Computed values

Within transition-state theory on rev-vdW-DF2//r²SCAN+rVV10, the reaction O-H* + MoCl5 → O-MoCl4* + HCl at a full inhibitor layer of HCOOH (bound by HCOOH + OH* → CHO2* + H2O; 4.1 per nm²), less one molecule per cell, on amorphous SiO2 with 4.1 OH per nm² (1.45 nm² cell, gas at 10 Pa) (remark: not checked against measurements; one patch of a glass that a learned potential made; the slab has a lower form; with estimated vibrations) is found to have a log10 of the site-normalised net rate (s⁻¹) at 250 °C, parallel reactions not considered of -9.6, a log10 of the site-normalised net rate (s⁻¹) at 400 °C, parallel reactions not considered of -7.7 and a log10 of the site-normalised net rate (s⁻¹) at 550 °C, parallel reactions not considered of -6.4.
Within HSE06 on r²SCAN geometries, an O atom (bonded to 1 Ga and 3 Zn; 3.20 Å from the defect) at an O vacancy holding one H (charge -1; as H on metal; the missing O was bonded to 3 In and 1 Zn; nearest metals Zn at 1.5 Å, Zn at 1.7 Å, Zn at 1.8 Å, Zn at 2.4 Å and Zn at 3.2 Å) in InGaZnO4 (amorphous) (remark: such values missed their lab check; a learned potential made the glass; metals trap two of the electrons, and in HSE06 such forms are almost never as stable as charge +1; includes a lasting rearrangement of the glass) is found to have a nuclear quadrupole coupling constant C_Q of ¹⁷O of 1.67 MHz.